Calculated properties

Mg6InBi5 (space group P-1, #2), (010) slab, slab thickness = 19.6 Å by DFT (PBEsol) => mean distance to the nearest neighbour 2.989 Å, distance between the film's outermost nuclei 18.02 Å, shortest distance between two atoms 2.931 Å
MnAsSe (space group P21/c, #14), (001) slab, slab thickness = 5.3 Å by DFT (PBEsol) => mean distance to the nearest neighbour 2.384 Å, distance between the film's outermost nuclei 3.679 Å, shortest distance between two atoms 2.353 Å
CoPdNi2 (space group P4/mmm), (110) surface, 9.1 Å film by DFT (r2SCAN) => mean distance to the nearest neighbour 2.430 Å, distance between the film's outermost nuclei 7.701 Å, shortest distance between two atoms 2.356 Å
RuSbAs (space group P21/c, #14), (001) slab, slab thickness = 11.4 Å by DFT (r2SCAN) => mean distance to the nearest neighbour 2.490 Å, distance between the film's outermost nuclei 10.71 Å, shortest distance between two atoms 2.351 Å
MgPbSnSe3 (space group P3m1, #156), (11-20) slab, slab thickness = 8.3 Å by hybrid DFT (HSE06) => mean distance to the nearest neighbour 2.683 Å, distance between the film's outermost nuclei 6.872 Å, shortest distance between two atoms 2.578 Å
AuCu3 (space group I4/mmm, #139), (100) slab, slab thickness = 7.4 Å by DFT (r2SCAN) => mean distance to the nearest neighbour 2.578 Å, distance between the film's outermost nuclei 5.716 Å, shortest distance between two atoms 2.558 Å
HfPtSi2 (space group Pmn21), (010) surface, 11.4 Å film by DFT (r2SCAN) => mean distance to the nearest neighbour 2.494 Å, distance between the film's outermost nuclei 10.65 Å, shortest distance between two atoms 2.349 Å
CaThI6 (space group C2/m, #12), sheet, 2 monolayers by r²SCAN+D3(BJ) => mean distance to the nearest neighbour 3.074 Å, height between the outermost atoms 10.84 Å, mean spacing of the layers 6.510 Å
CuSe2, (10-10) film, approximately 10 Å thick, with S on the outermost Se sites by DFT (PBEsol) => mean distance to the nearest neighbour 2.301 Å, height between the outermost atoms 8.106 Å, distance from a replaced site to the nearest atom of the rest of the film 2.286 Å
wolframite-type MgWO4 (space group P2/c), (001) surface, 7.4 Å film by DFT (PBEsol) => mean distance to the nearest neighbour 1.850 Å, distance between the film's outermost nuclei 6.787 Å, shortest distance between two atoms 1.767 Å
YPd2Sb, (11-20) film, ~11 Å thick, indexed on the ordered crystal's axes, outermost Pd replaced by Ni by DFT (PBEsol) => mean distance to the nearest neighbour 2.678 Å, height between the outermost atoms 9.117 Å, distance from a replaced site to the nearest atom of the rest of the film 2.535 Å
Fe4Co3 (space group R-3m), (10-11) surface, 10.1 Å film by DFT (r2SCAN) => mean distance to the nearest neighbour 2.374 Å, distance between the film's outermost nuclei 9.354 Å, shortest distance between two atoms 2.282 Å
Y8RuCu2, (110) film, ~10 Å thick, indexed on the ordered crystal's axes, outermost Y replaced by Gd by DFT (PBEsol) => mean distance to the nearest neighbour 2.736 Å, height between the outermost atoms 9.008 Å, distance from a replaced site to the nearest atom of the rest of the film 2.587 Å
beta-Nb2C (space group P-31m), (10-10) surface, 20.2 Å film by DFT (r2SCAN) => mean distance to the nearest neighbour 2.158 Å, distance between the film's outermost nuclei 18.66 Å, shortest distance between two atoms 2.027 Å
Hf2CSe (space group R3m, #160), (11-20) slab, slab thickness = 10.1 Å by DFT (r2SCAN) => mean distance to the nearest neighbour 2.324 Å, distance between the film's outermost nuclei 9.423 Å, shortest distance between two atoms 2.122 Å
NbWS3Se (space group P21/m, #11), sheet, 2 monolayers by r²SCAN+D3(BJ) => mean distance to the nearest neighbour 2.436 Å, height between the outermost atoms 9.429 Å, mean spacing of the layers 6.125 Å
SrSn2Se3, (010) film, ~11 Å thick, indexed on the ordered crystal's axes, outermost Se replaced by Te by DFT (PBEsol) => mean distance to the nearest neighbour 2.861 Å, height between the outermost atoms 10.29 Å, distance from a replaced site to the nearest atom of the rest of the film 2.945 Å
BeCdHgTe3 (space group Cm, #8), (010) slab, slab thickness = 8.7 Å by hybrid DFT (HSE06) => mean distance to the nearest neighbour 2.536 Å, distance between the film's outermost nuclei 7.111 Å, shortest distance between two atoms 2.373 Å
MgYGe (space group I4/mmm, #139), (001) slab, slab thickness = 7.6 Å by DFT (r2SCAN) => mean distance to the nearest neighbour 2.967 Å, distance between the film's outermost nuclei 5.011 Å, shortest distance between two atoms 2.957 Å
Nb8In (space group I4/mmm, #139), (110) slab, slab thickness = 6.9 Å by DFT (r2SCAN) => mean distance to the nearest neighbour 2.787 Å, distance between the film's outermost nuclei 4.857 Å, shortest distance between two atoms 2.766 Å
Nb3Rh7 (space group C2/m, #12), (100) slab, slab thickness = 13.7 Å by DFT (r2SCAN) => mean distance to the nearest neighbour 2.608 Å, distance between the film's outermost nuclei 12.12 Å, shortest distance between two atoms 2.490 Å
TiMo2 (space group I4/mmm, #139), (110) slab, slab thickness = 4.4 Å by DFT (r2SCAN) => mean distance to the nearest neighbour 2.519 Å, distance between the film's outermost nuclei 2.025 Å, shortest distance between two atoms 2.475 Å
NbIr (space group Pmma, #51), (001) slab, slab thickness = 14.5 Å by DFT (PBEsol) => mean distance to the nearest neighbour 2.716 Å, distance between the film's outermost nuclei 13.68 Å, shortest distance between two atoms 2.667 Å
IrNi (space group I41/amd, #141), (100) slab, slab thickness = 5.4 Å by DFT (r2SCAN) => mean distance to the nearest neighbour 2.523 Å, distance between the film's outermost nuclei 3.505 Å, shortest distance between two atoms 2.520 Å
NbW2Mo (space group Fm-3m, #225), (110) slab, slab thickness = 4.5 Å by DFT (r2SCAN) => mean distance to the nearest neighbour 2.607 Å, distance between the film's outermost nuclei 2.432 Å, shortest distance between two atoms 2.580 Å
TiNi4Al5 (space group P4/mmm, #123), (110) slab, slab thickness = 8.1 Å by DFT (r2SCAN) => mean distance to the nearest neighbour 2.453 Å, distance between the film's outermost nuclei 6.286 Å, shortest distance between two atoms 2.356 Å
FeRh2Co (space group I-4m2), (100) surface, 3.6 Å film by DFT (PBEsol) => mean distance to the nearest neighbour 2.448 Å, distance between the film's outermost nuclei 2.039 Å, shortest distance between two atoms 2.428 Å
Ta6Ru5Rh (space group C2/m, #12), (100) slab, slab thickness = 6.2 Å by DFT (r2SCAN) => mean distance to the nearest neighbour 2.656 Å, distance between the film's outermost nuclei 4.233 Å, shortest distance between two atoms 2.605 Å
MgLa2Co2 (space group P4/mbm, #127), (101) slab, slab thickness = 8.7 Å by DFT (r2SCAN) => mean distance to the nearest neighbour 2.372 Å, distance between the film's outermost nuclei 8.797 Å, shortest distance between two atoms 2.162 Å
alpha-Gd2S3, (001) slab, slab thickness = 22.6 Å by DFT (PBEsol) => mean distance to the nearest neighbour 2.701 Å, distance between the film's outermost nuclei 21.02 Å, shortest distance between two atoms 2.576 Å
Ti2Pt3 (space group Cmcm, #63), (001) slab, slab thickness = 6.9 Å by DFT (r2SCAN) => mean distance to the nearest neighbour 2.581 Å, distance between the film's outermost nuclei 4.578 Å, shortest distance between two atoms 2.553 Å
TeO3 (space group R-3c, #167), (10-10) slab, slab thickness = 7.2 Å by hybrid DFT (HSE06) => mean distance to the nearest neighbour 1.823 Å, distance between the film's outermost nuclei 8.361 Å, shortest distance between two atoms 1.754 Å